DFT results

Q: What does r2SCAN+rVV10 give for CdBe4Te5 [I-4m2] (at 600 K)?
A: The lattice thermal conductivity (a) is 6.1 W/(m K), the lattice thermal conductivity (b) is 6.1 W/(m K) and the lattice thermal conductivity (c) is 2.4 W/(m K).

Task: estimate the DFT (r2SCAN) result for Ca$_{2}$Cu$_{2}$ZrS$_{5}$ [C2/m, no. 12] (for T = 300 K).
Answer: lattice thermal conductivity 1.6 W/(m K), isotopically pure lattice thermal conductivity 1.6 W/(m K), lattice thermal conductivity in 100 nm grains 1.4 W/(m K), lattice thermal diffusivity 0.83 mm²/s, isochoric heat capacity 1.97 MJ/(m³ K) and heat capacity weighted anharmonic linewidth percent of frequency 4.7

Q: What does DFT (r2SCAN) give for K$_{2}$Zr(IO$_{3}$)$_{6}$ [R$\bar{3}$, no. 148] (for T = 300 K)?
A: The lattice thermal conductivity (a) is 1.3 W/(m K), the lattice thermal conductivity (b) is 1.3 W/(m K) and the lattice thermal conductivity (c) is 1.2 W/(m K).

Task: estimate the r2SCAN+rVV10 result for P$_{2}$Se [P2$_{1}$/m, no. 11] (for T = 300 K).
Answer: lattice thermal conductivity (a) 4.8 W/(m K), lattice thermal conductivity (b) 22 W/(m K) and lattice thermal conductivity (c) 1.8 W/(m K)

Q: What does DFT (r2SCAN) give for SrVTeO6 [P-31c] (at 600 K)?
A: The lattice thermal conductivity is 2.0 W/(m K), the isotopically pure lattice thermal conductivity is 2.0 W/(m K), the lattice thermal conductivity in 100 nm grains is 1.8 W/(m K), the lattice thermal diffusivity is 0.72 mm²/s, the isochoric heat capacity is 2.78 MJ/(m³ K) and the heat capacity weighted anharmonic linewidth percent of frequency is 7.3.

Q: What does r2SCAN+rVV10 give for CrAsSe4 [C2/m] (at 300 K) (remark: metallic, and in good metals electrons carry most of the heat; the lattice part leaves out scattering by electrons, so may be too high)?
A: The lattice thermal conductivity (a) is 3.0 W/(m K), the lattice thermal conductivity (b) is 7.5 W/(m K) and the lattice thermal conductivity (c) is 9.7 W/(m K).

Task: estimate the r2SCAN+rVV10 result for MgZnTe2 [P3m1] (at 300 K).
Answer: lattice thermal conductivity (a) 9.2 W/(m K), lattice thermal conductivity (b) 9.2 W/(m K) and lattice thermal conductivity (c) 8.7 W/(m K)

Q: What does DFT (r2SCAN) give for 2H-silver gallate (for T = 600 K)?
A: The lattice thermal conductivity (a) is 8.8 W/(m K), the lattice thermal conductivity (b) is 8.8 W/(m K) and the lattice thermal conductivity (c) is 12 W/(m K).

Q: What does DFT (r2SCAN) give for ullmannite-type BiIrSe (for T = 300 K)?
A: The lattice thermal conductivity is 12 W/(m K), the isotopically pure lattice thermal conductivity is 12 W/(m K), the lattice thermal conductivity in 100 nm grains is 5.5 W/(m K), the lattice thermal diffusivity is 6.4 mm²/s, the isochoric heat capacity is 1.86 MJ/(m³ K) and the heat capacity weighted anharmonic linewidth percent of frequency is 0.33.

Task: estimate the DFT (r2SCAN) result for YAgHfS$_{4}$ [Imma, no. 74] (for T = 600 K).
Answer: lattice thermal conductivity 1.0 W/(m K), isotopically pure lattice thermal conductivity 1.0 W/(m K), lattice thermal conductivity in 100 nm grains 0.84 W/(m K), lattice thermal diffusivity 0.60 mm²/s, isochoric heat capacity 1.73 MJ/(m³ K) and heat capacity weighted anharmonic linewidth percent of frequency 6.5

Task: estimate the DFT (r2SCAN) result for Zn2VN3 [Cmc21] (at 600 K).
Answer: lattice thermal conductivity 12 W/(m K), isotopically pure lattice thermal conductivity 12 W/(m K), lattice thermal conductivity in 100 nm grains 6.0 W/(m K), lattice thermal diffusivity 3.6 mm²/s, isochoric heat capacity 3.30 MJ/(m³ K) and heat capacity weighted anharmonic linewidth percent of frequency 2.9

Task: estimate the r2SCAN+U result for Tb$_{2}$NiMnO$_{6}$ [P2$_{1}$/c, no. 14] (for T = 300 K).
Answer: lattice thermal conductivity 7.3 W/(m K), isotopically pure lattice thermal conductivity 7.3 W/(m K), lattice thermal conductivity in 100 nm grains 4.4 W/(m K), lattice thermal diffusivity 2.5 mm²/s, isochoric heat capacity 2.95 MJ/(m³ K) and heat capacity weighted anharmonic linewidth percent of frequency 1.7

Task: estimate the DFT (r2SCAN) result for YCuO3 [Pbcm] (at 600 K).
Answer: lattice thermal conductivity 5.0 W/(m K), isotopically pure lattice thermal conductivity 5.0 W/(m K), lattice thermal conductivity in 100 nm grains 3.7 W/(m K), lattice thermal diffusivity 1.6 mm²/s, isochoric heat capacity 3.19 MJ/(m³ K) and heat capacity weighted anharmonic linewidth percent of frequency 3.6

Task: estimate the DFT (r2SCAN) result for LiSmP$_{4}$O$_{12}$ [C2/c, no. 15] (for T = 600 K).
Answer: lattice thermal conductivity 1.9 W/(m K), isotopically pure lattice thermal conductivity 1.9 W/(m K), lattice thermal conductivity in 100 nm grains 1.6 W/(m K), lattice thermal diffusivity 0.67 mm²/s, isochoric heat capacity 2.79 MJ/(m³ K) and heat capacity weighted anharmonic linewidth percent of frequency 3.9

Task: estimate the r2SCAN+U result for BaY$_{2}$NiO$_{5}$ [Immm, no. 71] (for T = 300 K).
Answer: lattice thermal conductivity (a) 4.0 W/(m K), lattice thermal conductivity (b) 3.4 W/(m K) and lattice thermal conductivity (c) 2.7 W/(m K)

Task: estimate the DFT (r2SCAN) result for Co$_{3}$NiSi$_{8}$ [Pm$\bar{3}$m, no. 221] (for T = 600 K) (remark: metallic, and in good metals electrons carry most of the heat; by r2SCAN, their part is 86 W/(m K) at 300 K; the lattice part leaves out scattering by electrons, so may be too high).
Answer: lattice thermal conductivity 14 W/(m K), isotopically pure lattice thermal conductivity 14 W/(m K), lattice thermal conductivity in 100 nm grains 11 W/(m K), lattice thermal diffusivity 4.5 mm²/s, isochoric heat capacity 3.15 MJ/(m³ K) and heat capacity weighted anharmonic linewidth percent of frequency 1.2

Task: estimate the r2SCAN+U result for Cu$_{2}$NiMn$_{3}$O$_{8}$ [R$\bar{3}$m, no. 166] (for T = 300 K).
Answer: lattice thermal conductivity 5.3 W/(m K), isotopically pure lattice thermal conductivity 5.4 W/(m K), lattice thermal conductivity in 100 nm grains 3.8 W/(m K), lattice thermal diffusivity 1.7 mm²/s, isochoric heat capacity 3.16 MJ/(m³ K) and heat capacity weighted anharmonic linewidth percent of frequency 2.7

Q: What does DFT (r2SCAN) give for KNaNdNbO$_{5}$ [P4/nmm, no. 129] (for T = 300 K)?
A: The lattice thermal conductivity is 2.8 W/(m K), the isotopically pure lattice thermal conductivity is 2.9 W/(m K), the lattice thermal conductivity in 100 nm grains is 2.1 W/(m K), the lattice thermal diffusivity is 1.3 mm²/s, the isochoric heat capacity is 2.23 MJ/(m³ K) and the heat capacity weighted anharmonic linewidth percent of frequency is 4.3.

Task: estimate the DFT (r2SCAN) result for La$_{3}$GaO$_{6}$ [Cmc2$_{1}$, no. 36] (for T = 300 K).
Answer: lattice thermal conductivity 3.2 W/(m K), isotopically pure lattice thermal conductivity 3.2 W/(m K), lattice thermal conductivity in 100 nm grains 2.2 W/(m K), lattice thermal diffusivity 1.5 mm²/s, isochoric heat capacity 2.18 MJ/(m³ K) and heat capacity weighted anharmonic linewidth percent of frequency 2.6

Task: estimate the r2SCAN+rVV10 result for AgAuGa$_{2}$Te$_{4}$ [I$\bar{4}$, no. 82] (for T = 300 K).
Answer: lattice thermal conductivity (a) 0.60 W/(m K), lattice thermal conductivity (b) 0.60 W/(m K) and lattice thermal conductivity (c) 0.46 W/(m K)

Task: estimate the r2SCAN+rVV10 result for In2GaAs3 [I-4m2] (at 600 K).
Answer: lattice thermal conductivity 7.1 W/(m K), isotopically pure lattice thermal conductivity 7.1 W/(m K), lattice thermal conductivity in 100 nm grains 3.6 W/(m K), lattice thermal diffusivity 4.6 mm²/s, isochoric heat capacity 1.56 MJ/(m³ K) and heat capacity weighted anharmonic linewidth percent of frequency 2.1

Task: estimate the DFT (r2SCAN) result for Li$_{2}$BeSiS$_{4}$ [I$\bar{4}$, no. 82] (for T = 300 K).
Answer: lattice thermal conductivity 16 W/(m K), isotopically pure lattice thermal conductivity 16 W/(m K), lattice thermal conductivity in 100 nm grains 8.4 W/(m K), lattice thermal diffusivity 8.4 mm²/s, isochoric heat capacity 1.87 MJ/(m³ K) and heat capacity weighted anharmonic linewidth percent of frequency 0.91

Q: What does DFT (r2SCAN) give for Sc$_{5}$Si$_{3}$ [P6$_{3}$/mcm, no. 193] (for T = 600 K) (remark: metallic, and in good metals electrons carry most of the heat; by r2SCAN, their part is 7.9 W/(m K) at 300 K; the lattice part leaves out scattering by electrons, so may be too high)?
A: The lattice thermal conductivity (a) is 3.6 W/(m K), the lattice thermal conductivity (b) is 3.6 W/(m K) and the lattice thermal conductivity (c) is 2.6 W/(m K).

Task: estimate the r2SCAN+U+rVV10 result for low-temperature chromic iodide (for T = 600 K).
Answer: lattice thermal conductivity (a) 1.6 W/(m K), lattice thermal conductivity (b) 1.6 W/(m K) and lattice thermal conductivity (c) 0.31 W/(m K)